Simulation summary

SevenNet-0 (machine-learned potential) gives a Mg dopant on a Zn site (site 3 of 3) in modified spinel Zn2SiO4 (site fraction 1/8) a substitution energy of -2.9 eV.
vdW-DF3-opt1 predicts that a Ge dopant on a Mo site (site 1 of 2) in molybdenum nitride MoN (space group P63/mmc, hexagonal) (site fraction 1/16) (remark: doubtful: it includes the strain energy of another functional's geometry) has a substitution energy of 3.1 eV.